{"compound": "w-AlN", "system": "V_Al-Y_Al, charge -1, spin 1, about Cs symmetry, nucleus: Al with 4 N at 1.86 to 1.90 Å, 1.86 Å from the atom with the most spin, mean of 2 alike", "method": "DFT-HSE06", "net spin within the atom's Voronoi cell [electrons]": 0.000, "integrated s spin density inside the atomic PAW sphere [electrons]": -0.003, "net p-electron spin within the atom's projector augmented-wave sphere [electrons]": -0.005, "d-orbital spin population in the atom's PAW sphere [electrons]": 0.004}